diamond cubic Si (Fd-3m), Pd on Si's site next to interstitial H, charge 0, spin 1/2, about C1 symmetry, nucleus: Si with 4 Si at 2.34 to 2.36 Å, 5.97 Å from the atom with the most spin; HSE06 (remark: the isotropic part lacks core polarization); principal ²⁹Si hyperfine value (smallest in size) -19.2 MHz; principal ²⁹Si hyperfine value (middle in size) -20.0 MHz; principal ²⁹Si hyperfine value (largest in size) -32.4 MHz
zinc-blende SiGe, copper replacing silicon, an ordered alloy, charge 0, spin 1/2, about Cs symmetry, nucleus: Si with 4 Ge at 2.40 to 2.41 Å, 2.4 Å from the atom with the most spin; HSE06 (remark: not the lowest state that a search found; not HSE06's ground state; probably depends on the cell's size; a mean over unlike nuclei or directions; sensitive to the k-mesh; the isotropic part lacks core polarization); principal ²⁹Si hyperfine value (smallest in size) -4.30 MHz; principal ²⁹Si hyperfine value (middle in size) -5.50 MHz; principal ²⁹Si hyperfine value (largest in size) -18.0 MHz
quartz (SiO₂) (#154), nitrogen replacing oxygen adjacent to a hydrogen interstitial, charge +1, spin 1/2, about C1 symmetry, nucleus: Si with 3 O at 1.58 to 1.59 Å and 1 N at 1.80 Å, 1.8 Å from the atom with the most spin, mean of 2 alike; HSE06 (remark: the isotropic part lacks core polarization); principal ²⁹Si hyperfine value (smallest in size) 29.6 MHz; principal ²⁹Si hyperfine value (middle in size) 30.0 MHz; principal ²⁹Si hyperfine value (largest in size) 30.9 MHz
4H-SiC, cobalt interstitial, 4H polytype, charge 0, spin 1/2, about Cs symmetry, nucleus: Si with 4 C at 1.86 to 1.98 Å and 1 Co at 2.24 Å, 2.24 Å from the atom with the most spin; HSE06 (remark: this charge is never the stable one; the isotropic part lacks core polarization); principal ²⁹Si hyperfine value (smallest in size) 11.0 MHz; principal ²⁹Si hyperfine value (middle in size) 11.7 MHz; principal ²⁹Si hyperfine value (largest in size) 11.8 MHz
tetragonal HfSiO₄ (#141), vacant silicon site, charge 0, spin 1, about C1 symmetry, nucleus: Si with 4 O at 1.62 to 1.64 Å, 3.08 Å from the atom with the most spin; HSE06 (remark: a lower, rearranged state exists; the state is in doubt; the isotropic part lacks core polarization); principal ²⁹Si hyperfine value (smallest in size) -0.41 MHz; principal ²⁹Si hyperfine value (middle in size) 0.79 MHz; principal ²⁹Si hyperfine value (largest in size) 0.84 MHz
β-Si₃N₄ (#176), native silicon interstitial, charge +1, spin 1/2, about S6 symmetry, nucleus: Si with 6 N at 2.51 to 2.53 Å and 6 Si at 2.84 to 2.85 Å, part of the defect and with the most spin; HSE06 (remark: the isotropic part lacks core polarization); principal ²⁹Si hyperfine value (smallest in size) -51.0 MHz; principal ²⁹Si hyperfine value (middle in size) 239 MHz; principal ²⁹Si hyperfine value (largest in size) 239 MHz
sinoite (Si₂N₂O), vacant oxygen site adjacent to a vacant silicon site, charge 0, spin 1, about C1 symmetry, nucleus: Si with 1 O at 1.64 Å and 3 N at 1.71 to 1.74 Å, 4.55 Å from the atom with the most spin; HSE06 (remark: the ground state is unsure; the isotropic part lacks core polarization); principal ²⁹Si hyperfine value (smallest in size) 7.31 MHz; principal ²⁹Si hyperfine value (middle in size) 9.98 MHz; principal ²⁹Si hyperfine value (largest in size) 10.5 MHz